First-principles data

| compound | symmetry | case | theory | remark | result |
|---|---|---|---|---|---|
| diamond cubic Si | No. 227 | Ga-vacancy complex (VSi–GaSi), charge 0, spin 1/2, about Cs symmetry, nucleus: Si with 3 Si at 2.34 to 2.35 Å, with the most spin | PBEsol on HSE06 geometries | the isotropic part lacks core polarization | ²⁹Si a_iso -234 MHz; anisotropic ²⁹Si hyperfine constant b (A∥ = a + 2b) -40.0 MHz |
| TMS-functionalized α-cristobalite SiO2(101) with 2.4 O-TMS and 2.4 OH per nm² | - | C atom (bonded to 3 H and Al; one of 2 alike) of intact adsorbed AlMe2(OiPr), at a coverage of 0.61/nm² | PBEsol ΔSCF on r2SCAN+rVV10 geometries | not checked against measurements; one of several forms of this termination | ΔEB(C 1s) relative to gaseous Me2AlOiPr (reference C bound to 3 H and Al) -2.20 eV |